orthorhombic Cu3VTe2S2 in #35 | r2SCAN+SOC (remark: The undoped crystal's own electrons and holes change the coefficient by 10 μV/K or more up to 10¹⁸ per cm³ at 600 K and up to 10¹⁹ at 900 K, and the second set's often at heavier doping and lower temperature too. Those values hang on the gap, and on giving electrons and holes the same relaxation time. r2SCAN usually makes a gap too narrow) | undoped Seebeck coefficient with scattering by density of states (600 K) 530 μV/K | undoped Seebeck coefficient with scattering by density of states (900 K) 350 μV/K